At the r2SCAN meta-GGA level, a self-trapped electron in K2Cd(SeO3)2 [R-3m] shows an EST of 1.00 eV, an energy level below the conduction band minimum of 3.64 eV and a lattice deformation energy of 2.64 eV.

At the r2SCAN meta-GGA level, a self-trapped hole in MgB7 [#74] (remark: no self-trapped carrier was found) shows an EST of 0.00 eV.

At the r2SCAN meta-GGA level, a self-trapped electron in Ag2SiSe3 [#14] (remark: no self-trapped carrier was found) shows an EST of 0.00 eV.

According to r2SCAN+rVV10, a self-trapped hole in BaPtCl6 [#15] has an EST of 0.34 eV, an energy level above the valence band maximum of 1.15 eV and a lattice deformation energy of 0.81 eV.

According to r2SCAN+rVV10, a self-trapped hole in NaDySe2 [#166] (remark: no self-trapped carrier was found) has an EST of 0.00 eV.

At the r2SCAN meta-GGA level, a self-trapped hole in NaI3O8 [#81] shows an EST of 0.60 eV, an energy level above the valence band maximum of 2.13 eV and a lattice deformation energy of 1.53 eV.

At the r2SCAN+rVV10 level, a self-trapped electron in C8H12Br2O4 [#14] shows an EST of 1.36 eV, an energy level below the conduction band minimum of 2.77 eV, a lattice deformation energy of 1.41 eV and an activation energy for hopping of 0.63 eV.

At the r2SCAN meta-GGA level, a self-trapped hole in sulvanite (Cu3VS4) (remark: no self-trapped carrier was found) shows an EST of 0.00 eV.

According to r2SCAN meta-GGA, a self-trapped electron in ordered LiTa0.25Nb0.75O3 [#146] has an EST of 0.44 eV, an energy level below the conduction band minimum of 1.14 eV and a lattice deformation energy of 0.70 eV.

According to r2SCAN+rVV10, a self-trapped hole in orthorhombic SiSe2 [#72] (remark: no self-trapped carrier was found) has an EST of 0.00 eV.

According to r2SCAN+rVV10, a self-trapped electron in CaSn2F6 [#2] has an EST of 0.63 eV, an energy level below the conduction band minimum of 1.91 eV and a lattice deformation energy of 1.28 eV.

According to r2SCAN meta-GGA, a self-trapped hole in La2Zr2O7 pyrochlore has an EST of 0.59 eV, an energy level above the valence band maximum of 1.74 eV, a lattice deformation energy of 1.15 eV and an activation energy for hopping of 0.05 eV.

According to r2SCAN meta-GGA, a self-trapped electron in Tb3CuSiSe7 [#173] (remark: no self-trapped carrier was found) has an EST of 0.00 eV.

At the r2SCAN+rVV10 level, a self-trapped electron in Nb2SiTe4 [#14] (remark: no self-trapped carrier was found) shows an EST of 0.00 eV.

At the r2SCAN meta-GGA level, a self-trapped electron in zircon-type ZrSiO4 shows an EST of 0.57 eV, an energy level below the conduction band minimum of 1.35 eV, a lattice deformation energy of 0.78 eV and an activation energy for hopping of 0.19 eV.

At the r2SCAN meta-GGA level, a self-trapped hole in YScO3 [P63cm] shows an EST of 0.38 eV, an energy level above the valence band maximum of 1.46 eV, a lattice deformation energy of 1.08 eV and an activation energy for hopping of 0.29 eV.